r2SCAN gives Ga3Zn8Sr3 in C2/m a width of hyperbolic range of 0.00 eV and a mean interband ε2 from 800 to 2500 nm of 47.